Calculated properties

[r2SCAN+rVV10 shifted to the HSE06 gap] SnSb2F8 in C2/m: refractive index n (λ → ∞) = 1.75, optical dielectric constant = 3.05, refractive index at 589 nm = 1.78, zero-frequency electronic birefringence Δn(0) = 0.090, birefringence at 589 nm = 0.098, Abbe number = 27
[r2SCAN shifted to the HSE06 gap+SOC] Bi2MgSnO6 in R3: refractive index n (λ → ∞) = 2.27, optical dielectric constant = 5.17, refractive index at 589 nm = 2.37, zero-frequency electronic birefringence Δn(0) = 0.057, birefringence at 589 nm = 0.077, Abbe number = 17
[r2SCAN+rVV10 shifted to the HSE06 gap] K2NdTmS4 in P2/m: refractive index n (λ → ∞) = 2.17, optical dielectric constant = 4.69, refractive index at 589 nm = 2.27, zero-frequency electronic birefringence Δn(0) = 0.114, birefringence at 589 nm = 0.145, Abbe number = 15
[r2SCAN shifted to the HSE06 gap+SOC] ordered Bi2Te0.5S2.5 in C2/m: refractive index n (λ → ∞) = 5.31, optical dielectric constant = 28.2, refractive index at 589 nm = 3.39, zero-frequency electronic birefringence Δn(0) = 1.915, birefringence at 589 nm = 0.854, direct-transition absorption onset at α = 1 × 10⁴ cm⁻¹ = 0.37 eV
[r2SCAN shifted to the HSE06 gap] CaGdON in P4/mmm: refractive index n (λ → ∞) = 2.63, optical dielectric constant = 6.94, refractive index at 589 nm = 2.45, zero-frequency electronic birefringence Δn(0) = 0.529, birefringence at 589 nm = 0.047, direct-transition absorption onset at α = 1 × 10⁴ cm⁻¹ = 0.81 eV
[r2SCAN shifted to the HSE06 gap+SOC] Bi2ZnSe4 in C2/m: refractive index n (λ → ∞) = 3.94, optical dielectric constant = 15.5, refractive index at 589 nm = 5.06, zero-frequency electronic birefringence Δn(0) = 0.441, birefringence at 589 nm = 0.869, direct-transition absorption onset at α = 1 × 10⁴ cm⁻¹ = 1.22 eV
[r2SCAN shifted to the HSE06 gap] AgGeO(AsO4) in C2/c: refractive index n (λ → ∞) = 1.94, optical dielectric constant = 3.75, refractive index at 589 nm = 1.98, zero-frequency electronic birefringence Δn(0) = 0.016, birefringence at 589 nm = 0.024, direct-transition absorption onset at α = 1 × 10⁴ cm⁻¹ = 3.11 eV
[r2SCAN shifted to the HSE06 gap] NaHF2 in Pnnm: refractive index n (λ → ∞) = 1.31, optical dielectric constant = 1.71, refractive index at 589 nm = 1.31, zero-frequency electronic birefringence Δn(0) = 0.050, birefringence at 589 nm = 0.050, Abbe number = 120 [measured: NaHF2 (R-3m): refractive index 1.33 (single crystal, at 589 nm, along c)]
[r2SCAN+rVV10 shifted to the HSE06 gap] Cs2Pb2Br5F in Amm2: refractive index n (λ → ∞) = 2.03, optical dielectric constant = 4.10, refractive index at 589 nm = 2.16, zero-frequency electronic birefringence Δn(0) = 0.222, birefringence at 589 nm = 0.320, Abbe number = 8.4
[r2SCAN+rVV10 shifted to the HSE06 gap] Sr3Si2As4 in C2/c: refractive index n (λ → ∞) = 2.93, optical dielectric constant = 8.59, refractive index at 589 nm = 3.60, zero-frequency electronic birefringence Δn(0) = 0.227, birefringence at 589 nm = 0.383, direct-transition absorption onset at α = 1 × 10⁴ cm⁻¹ = 1.89 eV
[r2SCAN shifted to the HSE06 gap] Cs3AcF7 in Cm: refractive index n (λ → ∞) = 1.65, optical dielectric constant = 2.71, zero-frequency electronic birefringence Δn(0) = 0.464, birefringence at 589 nm = 0.121, direct-transition absorption onset at α = 1 × 10⁴ cm⁻¹ = 1.73 eV, theoretical excess of the optical onset over the energy gap = 0.07 eV
[r2SCAN+U shifted to the HSE06 gap] BiMn(BO3)2 in P-1: refractive index n (λ → ∞) = 2.08, optical dielectric constant = 4.31, refractive index at 589 nm = 2.16, zero-frequency electronic birefringence Δn(0) = 0.219, birefringence at 589 nm = 0.277, direct-transition absorption onset at α = 1 × 10⁴ cm⁻¹ = 2.69 eV
[r2SCAN shifted to the HSE06 gap] BaTm2ZnO5 in Pnma: refractive index n (λ → ∞) = 1.98, optical dielectric constant = 3.90, refractive index at 589 nm = 2.01, zero-frequency electronic birefringence Δn(0) = 0.014, birefringence at 589 nm = 0.015, Abbe number = 45
[r2SCAN+rVV10 shifted to the HSE06 gap] TlOsHCl6 in Cm: refractive index n (λ → ∞) = 2.06, optical dielectric constant = 4.25, refractive index at 589 nm = 2.16, zero-frequency electronic birefringence Δn(0) = 0.153, birefringence at 589 nm = 0.326, direct-transition absorption onset at α = 1 × 10⁴ cm⁻¹ = 1.65 eV
[r2SCAN+U shifted to the HSE06 gap] Ba2CmMoO6 in P-1: refractive index n (λ → ∞) = 2.30, optical dielectric constant = 5.31, refractive index at 589 nm = 2.53, zero-frequency electronic birefringence Δn(0) = 0.126, birefringence at 589 nm = 0.270, direct-transition absorption onset at α = 1 × 10⁴ cm⁻¹ = 1.96 eV
[r2SCAN shifted to the HSE06 gap] BaTiIrO6 in P312: refractive index n (λ → ∞) = 2.32, optical dielectric constant = 5.38, refractive index at 589 nm = 2.74, zero-frequency electronic birefringence Δn(0) = 0.274, birefringence at 589 nm = 0.716, direct-transition absorption onset at α = 1 × 10⁴ cm⁻¹ = 2.09 eV
[r2SCAN+rVV10 shifted to the HSE06 gap] SrCaMgBr6 in P-31c: refractive index n (λ → ∞) = 1.78, optical dielectric constant = 3.17, refractive index at 589 nm = 1.81, zero-frequency electronic birefringence Δn(0) = 0.015, birefringence at 589 nm = 0.016, Abbe number = 35
[r2SCAN+rVV10 shifted to the HSE06 gap] LiBeInBr4 in P2_1/m: refractive index n (λ → ∞) = 1.99, optical dielectric constant = 3.96, refractive index at 589 nm = 2.06, zero-frequency electronic birefringence Δn(0) = 0.061, birefringence at 589 nm = 0.072, Abbe number = 20
[r2SCAN shifted to the HSE06 gap] K2PaNpN4 in P2/m: refractive index n (λ → ∞) = 2.38, optical dielectric constant = 5.68, refractive index at 589 nm = 2.59, zero-frequency electronic birefringence Δn(0) = 0.552, birefringence at 589 nm = 0.663, direct-transition absorption onset at α = 1 × 10⁴ cm⁻¹ = 2.47 eV
[r2SCAN shifted to the HSE06 gap] BaRh2(P2O7)2 in P-1: refractive index n (λ → ∞) = 1.79, optical dielectric constant = 3.21, refractive index at 589 nm = 1.83, zero-frequency electronic birefringence Δn(0) = 0.073, birefringence at 589 nm = 0.087, Abbe number = 28
[r2SCAN+rVV10 shifted to the HSE06 gap] C8H6S2 in P2_1/c: refractive index n (λ → ∞) = 1.96, optical dielectric constant = 3.84, refractive index at 589 nm = 2.07, zero-frequency electronic birefringence Δn(0) = 0.521, birefringence at 589 nm = 0.696, Abbe number = 9.6
[r2SCAN shifted to the HSE06 gap] ordered Mg0.5Zn0.5S in Pmc2_1: refractive index n (λ → ∞) = 2.12, optical dielectric constant = 4.48, refractive index at 589 nm = 2.19, zero-frequency electronic birefringence Δn(0) = 0.014, birefringence at 589 nm = 0.017, Abbe number = 22
[r2SCAN+rVV10 shifted to the HSE06 gap] K2Sc2PuS6 in C2/m: refractive index n (λ → ∞) = 2.25, optical dielectric constant = 5.08, refractive index at 589 nm = 2.49, zero-frequency electronic birefringence Δn(0) = 0.285, birefringence at 589 nm = 0.580, direct-transition absorption onset at α = 1 × 10⁴ cm⁻¹ = 2.17 eV
[r2SCAN shifted to the HSE06 gap] ZnH4C4O4 in C2: refractive index n (λ → ∞) = 1.57, optical dielectric constant = 2.48, refractive index at 589 nm = 1.59, zero-frequency electronic birefringence Δn(0) = 0.148, birefringence at 589 nm = 0.156, Abbe number = 59